Crystal; Case; Theory; Length of the newly formed W-N bond in the product [Å]
β-Si₃N₄(0001) with mixed NH₂ (6.0 per nm²) and NH (6.0 per nm²) termination; "reaction N-WCl4* + NH3 → N-WCl3(NH2)* + HCl (co-reactant's ligand exchange; following N-H* + WCl5 → N-WCl4* + HCl; the grafted W is bonded to one N of the surface; one surface proton has also moved), 1.50 nm² cell"; r²SCAN+rVV10; 1.98